| Compound | System | Theory | Remark | Harmonic wavenumber [cm-1] | Harmonic wavenumber with D in place of H [cm-1] |
|---|---|---|---|---|---|
| a-SiO2 (4.1 OH/nm²) | band of the O-H stretch of weakly hydrogen-bonded OH bonded to Si (one mode per cell) at the reacting site after the step O-H* + O-Ru(EtCp)* → (O)2Ru* + EtCpH (earlier: Ru(EtCp)(dmpd) binds at O-H and loses dmpd as Hdmpd; dmpd = 2,4-dimethylpentadienyl), slab model with a cell area of 1.5 nm² | r²SCAN+rVV10 | such values missed their lab check in r2SCAN+rVV10; one small patch, and a learned potential made the glass; the product may have lower forms | 3794 | 2762 |